## Ga3BP4 (P-43m)
PBE+D3(BJ) results
remark: doubtful: it includes the strain energy of another functional's geometry
BP–GaP mixing energy (F-43m endmembers as reference): 142.7 meV/atom